DFT results

According to rVV10, an atomically thin sheet of Br6Li2Pd in #162 (2-layer) has a calculated Eg^dir of 1.109 eV.